DFT (r2SCAN) gives Ti4Zn5Al2 in P2/m a largest on-site spin moment (sphere-integrated) of 0.76 μB. DFT (r2SCAN) gives ScRhIrIn in F-43m, cubic a position of the reflectivity dip of 460 nm and a R at the reflectance dip of 37 %. r2SCAN+rVV10 gives CsAg2AuS2 in C2/m, monoclinic a Vzz(Cs) of 6.83 ×10²¹ V/m², an asymmetry parameter of the electric field gradient at Cs of 0.43, a magnitude of e²qQ/h at the Cs site of 0.567 MHz, a highest zero-field quadrupole resonance frequency of the Cs nuclei of 0.119 MHz, a Vzz(Ag) of -20.7 ×10²¹ V/m² and an asymmetry parameter of the electric field gradient at Ag of 0.12. r2SCAN+rVV10 predicts that Ba3ScP3 in Pnma, orthorhombic has a mean atoms-in-molecules (AIM) basin volume for Ba of 29.1 Å^3, a mean atoms-in-molecules (AIM) basin volume for Sc of 12.7 Å^3 and a mean atoms-in-molecules (AIM) basin volume for P of 40.3 Å^3. DFT (r2SCAN) predicts that Pd2ZrSi in Cmcm, orthorhombic has an interband contribution to ε2 at 0.5 eV of 38, an interband contribution to ε2 at 0.75 eV of 28, an interband contribution to ε2 at 1 eV of 20, an interband contribution to ε2 at 1.25 eV of 23, an interband contribution to ε2 at 1.5 eV of 27 and an interband contribution to ε2 at 2 eV of 21. hybrid DFT (HSE06) predicts that La3Y3MgS8 in R-3m, rhombohedral has a calculated electronic band gap of 0.00 eV. DFT (r2SCAN) predicts that Sr5Au2Ga in I4/mcm, tetragonal has a density of states at the Fermi energy including spin-orbit interaction of 0.66 per eV per atom. r2SCAN+rVV10 predicts that La3N2 in R-3m, rhombohedral has a reflectance at a wavelength of 450 nm of 21 %, a reflectance at a wavelength of 550 nm of 24 %, a reflectance at a wavelength of 633 nm of 36 % and a reflectance at a wavelength of 650 nm of 38 %. DFT (r2SCAN) gives BaAuGa2Sn in I4mm, tetragonal a density of states at the Fermi energy including spin-orbit interaction of 0.40 per eV per atom. DFT (r2SCAN) predicts that La2ZrRh4Ge3 in P-4m2, tetragonal has a volume per atom of 19.3 Å³ per atom. DFT (r2SCAN) gives Li2BaCd2Ge2 in R-3m, rhombohedral an occupation n_4p per Ge atom of 4.1 and an EF-referenced center of mass of the occupied Ge 4p partial DOS of -1.81 eV. r2SCAN+U shifted to the HSE06 gap predicts that RbCrF6 in R-3 has a direct optical absorption onset E_onset at 1 μm⁻¹ of 2.94 eV, a calculated E_onset − Eg of 0.11 eV, a direct optical absorption onset E_onset at 10 μm⁻¹ of 4.52 eV, a direct absorption coefficient at 589 nm of 0.00 per μm and an ideal solar cell efficiency for a 0.5 μm thick absorber with direct absorption only of 2.6 %.